Calculated properties

Task: estimate the DFT (r2SCAN) result for a Li2RuO3(10-1) slab (C2/m).
Answer: surface energy γ 1.03 J/m^2

Task: estimate the r2SCAN+DMFT at 600 K with a fixed double counting result for Mn3Al4 (Immm).
Answer: T_vis of a 10 nm metal film from DMFT 20 %, computed paramagnetic-state gap in the dynamical mean-field theory calculation of optical properties 0.0 eV, optical spectral weight ratio SW_DMFT/SW_band (0.5 eV cutoff) 104 %, α_DMFT(λ = 5000 nm) 21.4 per μm, reflectance at a wavelength of 5000 nm from dynamical mean-field theory 79 % and solar-weighted absorptance of a smooth, flat surface from dynamical mean-field theory 43.2 %

Task: estimate the hybrid DFT (HSE06) result for β-ThSiO4.
Answer: computed VBM–CBM gap 6.97 eV

Task: estimate the DFT (r2SCAN) result for MnP-type NiGe.
Answer: degree of cancellation of the positive thermal expansivity contribution by negative-γ phonon modes at T = 300 K (r2SCAN meta-GGA) 0.00 %, mean linear thermal expansion coefficient at 300 K within the full quasi-harmonic approximation (r2SCAN) 13.2 10⁻⁶/K and CTE-mismatch stress per kelvin on a Si substrate (r2SCAN CTE) 2.52 MPa/K

Q: What does HSE06+D3 give for Ag2PbSeS2 (Cmc2_1)?
A: The total magnetic moment per atom is 0.00 Bohr magnetons per atom.

Task: estimate the DFT (r2SCAN) result for CrTiVSe4 (Cm).
Answer: formation energy from the elements -1.08 eV atom⁻¹

Task: estimate the hybrid DFT (HSE06) result for Ag2HgSnTe2Se2 (C2) (carriers: electrons).
Answer: smallest principal electron effective mass (HSE06) 0.07 m_e, m_e* (HSE06, heaviest direction) 0.09 m_e, assured conduction-band density of states effective mass at the HSE06 level 0.06 m_e, n-type Fermi surface complexity factor N_v*K* from HSE06 0.7, assured HSE06 conduction-band complexity factor 0.7 and smallest HSE06 direct gap between the first and second conduction bands near the band edge 2.02 eV

Q: What does DFT (r2SCAN) give for Mg2Hg2OF6 (Fd-3m)?
A: The formation energy from the elements is -2.65 eV atom⁻¹.

Task: estimate the r2SCAN with independent particles and HSE06's gap result for Al4C2SeS (I-4).
Answer: spread in the absorption edge across light polarizations 0.14 eV, IPA optical dielectric constant 6.14, theoretical maximum solar cell efficiency for a film 500 nm thick 1.3 % and absorption coefficient at 589 nm 0.00 per μm

Task: estimate the DFT (r2SCAN) result for CsCl-type CoBe.
Answer: formation energy from the elements -0.17 eV atom⁻¹

Q: What does vdW-DF3-opt2 give for Sc5SbTe4 (R-3m)?
A: The crystallographic density D_x is 5.67 g/cc, the decomposition energy (negative if stable) is -2 meV per atom and the N(E_F) is 0.67 per eV per atom.

Task: estimate the DFT (r2SCAN) result for NbVP (Pnma).
Answer: electrical resistivity due to phonon scattering at 300 K in the direction of highest conductivity (r²SCAN plus any spin-orbit coupling correction) 29.69 μΩ-cm

Q: What does DFT (r2SCAN) give for Mo3Al2Si4 (C2)?
A: The phonon contribution to the resistivity at T = 300 K along the best-conducting axis is 32.32 μΩ-cm.

Task: estimate the DFT (r2SCAN) result for the (211) surface of Mg4Rh7As6 (Im-3m).
Answer: surface energy γ 1.23 J/m^2

Q: What does DFT (r2SCAN) give for NbAu (P4/nmm)?
A: The spin polarization of the current (negative for minority spin) is 0.00 %, the smallest principal plasma frequency is 2.54 eV, the ħω_p (largest principal component) is 3.46 eV, the resistivity–MFP product is 16.3 10⁻¹⁶ Ω m², the resistivity–mean free path product along the most favorable axis is 13.9 10⁻¹⁶ Ω m² and the resistivity × electron MFP, worst axis is 25.4 10⁻¹⁶ Ω m².

Q: What does DFT (PBEsol) give for La4N3F (Pm-3m)?
A: The resistivity ρ at 300 K is 36.7 μΩ-cm.

Task: estimate the DFT (r2SCAN) result for Ba2CaWO6 (I4/m).
Answer: formation energy from the elements -3.07 eV atom⁻¹

Task: estimate the r2SCAN+rVV10 result for HfBeBi (Cmcm).
Answer: K_0 53 GPa

Q: What does Boltzmann equation in r2SCAN give for PbLa3O6 (R-3)?
A: The r2SCAN BTE coherent share of κ_lat at 300 K is 17.75 %, the max-to-min anisotropy ratio of the phonon thermal conductivity at 300 K from r²SCAN BTE calculations is 1.04, the lattice thermal conductivity along the least conductive direction at 300 K (r2SCAN) is 2.36 W/m-K, the r2SCAN BTE mode-averaged phonon linewidth normalized by frequency at 300 K is 3.73 % and the directionally averaged lattice thermal conductivity κ_L at 300 K from the r2SCAN phonon BTE is 2.38 W/m-K.

Task: estimate the hybrid DFT (HSE06) result for Y4CuS3 (Pm-3m).
Answer: volume 21.6 Å^3/atom

Q: What does DFT (r2SCAN) give for Nb7Mo5 (Cmmm)?
A: The ⟨ε_2^inter⟩ (λ = 800–2500 nm) is 34.4, the average C_abs/V of a small sphere in water (λ = 700–1350 nm) is 3.9 μm² per μm³ and the average C_abs/V of a small sphere in water (λ = 400–700 nm) is 11.0 μm² per μm³.

Task: estimate the Meep, on r2SCAN result for NaIn (Fd-3m).
Answer: dense-line contrast of the mask 96.4 % and best focus (BF) difference between two pitches on the photomask 21.8 nm

Task: estimate the HSE06 with spin-orbit coupling where it matters, over all directions result for In3AsS3 (Cm).
Answer: electron band mass 0.16 m_e

Task: estimate the DFT (r2SCAN) result for LuNiAl2 (Cmcm).
Answer: formation energy from the elements -0.68 eV atom⁻¹